First-principles data

| Compound | Symmetry | Case | Theory | Remark | Energy of substitution [eV] |
|---|---|---|---|---|---|
| 2H delafossite copper(I) aluminate | - | cadmium dopant on a copper site, substitution level 1/8 | r2SCAN | doubtful | 1.4 |
| Zr3S5Se | #1 | iodine dopant on a selenium site, substitution level 1/4 | r²SCAN+rVV10 | doubtful | 0.2 |
| In3Al2P3Sb2 | Cm | Ge substituting for P (site 3 of 3), 1 in 9 | HSE06 | doubtful: it includes the strain energy of another functional's geometry | 1.7 |
| In4P3Sb | #25 | lead dopant on an indium site (next to 2 P and 2 Sb), substitution level 1/16 | r²SCAN+rVV10 | - | 1.4 |
| ferroelectric LiTaO3 | R3c | Ge substituting for O, 1 in 24 | HSE06 | - | 9.7 |
| Na2ScSbTe4 | #10 | tin dopant on an antimony site, substitution level 1/4 | LDA | doubtful: it includes the strain energy of another functional's geometry | -0.1 |
| Li4SSe | #123 | chlorine dopant on a sulfur site, substitution level 1/4 | LDA | doubtful: it includes the strain energy of another functional's geometry | 1.3 |
| Sc2TiSnN | P4/mmm | As substituting for N, 1 in 6 | PBEsol | - | 3.8 |
| In4As3Sb | #121 | silicon dopant on an arsenic site (site 2 of 2), substitution level 1/12 | r2SCAN | - | 1.6 |
| manganese aluminium boride | #127 | titanium dopant on a manganese site, substitution level 1/12 | PET-OMat-S (machine-learned potential) | - | 0.1 |
| Cd2Zn4S5Se | #6 | aluminum dopant on a cadmium site (next to 3 S and 1 Se), substitution level 1/4 | PBEsol | - | 0.5 |
| VMnRuZn | F-43m | Ni substituting for Ru, 1 in 8 | PBEsol | doubtful | 0.0 |
| Sb2Se2Te | R-3m | Pd substituting for Sb, 1 in 14 | r²SCAN+rVV10 | doubtful | 0.4 |
| Y2CSe | #194 | antimony dopant on a selenium site, substitution level 1/8 | r²SCAN+rVV10 | - | 3.4 |
| Hf6IrSb2 | #157 | indium dopant on an antimony site, substitution level 1/6 | PBEsol | - | 1.3 |
| scheelite-type calcium molybdenum oxide | - | tantalum dopant on a molybdenum site, substitution level 1/8 | r²SCAN+D3(BJ)-ATM | - | 0.0 |
| NbB2 | P-3m1 | Bi substituting for Nb, 1 in 18 | PBEsol | - | 8.3 |
| Nb5Se4 | #87 | molybdenum dopant on a niobium site (7-fold site), substitution level 1/15 | r2SCAN | - | 1.2 |
| theta-CuGa2 | #123 | nickel dopant on a copper site, substitution level 1/8 | PBEsol | doubtful | -0.8 |
| Hf2NbVN4 | #156 | carbon dopant on a nitrogen site (next to 3 Nb and 3 V), substitution level 1/16 | PBEsol | - | 1.3 |
| Pt3Bi2Se2 | #199 | lead dopant on a platinum site, substitution level 1/12 | HSE06 | doubtful: it includes the strain energy of another functional's geometry | 1.9 |
| Ra2IrNiO6 | Fm-3m | Cu substituting for Ni, 1 in 4 | mBEEF | doubtful: it includes the strain energy of another functional's geometry | 1.3 |
| MnFe5PtPd | #38 | iridium dopant on a platinum site, substitution level 1/4 | PET-OMat-S (machine-learned potential) | - | 0.2 |
| La2GaAl5 | #38 | cadmium dopant on a gallium site, substitution level 1/4 | vdW-DF3-opt2 | - | 0.7 |
| Ir4InSe8 | #119 | ruthenium dopant on an iridium site, substitution level 1/8 | HSE06 | - | 0.0 |
| TaVN | #156 | molybdenum dopant on a tantalum site, substitution level 1/9 | HSE06 | - | 1.1 |
| TiMo7 | #123 | niobium dopant on a molybdenum site (site 2 of 4), substitution level 1/28 | PET-MAD-S 1.6 (machine-learned potential) | - | 0.0 |
| delafossite silver gallate | #166 | aluminum dopant on a gallium site, substitution level 1/13 | SG4 | doubtful: it includes the strain energy of another functional's geometry | -2.7 |
| Ga5Al2Sb7 | #8 | germanium dopant on a gallium site (site 5 of 5), substitution level 1/15 | MACE-MPA-0+D3(BJ) (machine-learned potential) | - | 0.8 |
| CdHg3Se4 | I-42m | I substituting for Se, 1 in 16 | HSE06 | - | 0.4 |
| TiRuAl2 | #216 | zirconium dopant on a titanium site, substitution level 1/16 | r2SCAN | - | 0.4 |
| B19 TiPd | - | niobium dopant on a titanium site, substitution level 1/16 | PET-MAD-S 1.6 (machine-learned potential) | - | 0.6 |